crystal	system	theory	remark	result
clean (111) facet of Cu	reaction RuO4 → RuO4* (between the inhibitors) at a full inhibitor layer of octylphosphonic acid (bound by OctPO3H2 → PC8H18O3* + ½ H2; 5.4 per nm²), less one molecule per cell,, simulation cell cross-section 1.48 nm²	rev-vdW-DF2//r2SCAN+rVV10	not checked against measurements; the inhibitors move aside, over an unknown barrier; the reference layer relaxed to a lower form; the top may be a constrained point on the way into the layer	transition-state energy referenced to the reactants at infinite separation 0.05 eV; activation energy E_a referenced to the adsorbed state 0.50 eV
clean (110) facet of W	reaction Hf(NMe2)4 → C8H23HfN4* + H* (by C-H scission; Hf(NMe2)4 = tetrakis(dimethylamido)hafnium) at a full inhibitor layer of CF3C2H4SH (bound by CF3C2H4SH → C3H4SF3* + ½ H2; 6.1 per nm²), simulation cell cross-section 1.48 nm²	optB88-vdW//r2SCAN+rVV10	not checked against measurements; from a constrained structure, not a true saddle	transition-state energy referenced to the reactants at infinite separation 7.47 eV; activation energy E_a referenced to the adsorbed state 8.30 eV; ΔE‡ shift of the TS level by the inhibitor (inhibited − uninhibited, best site on each) 10.40 eV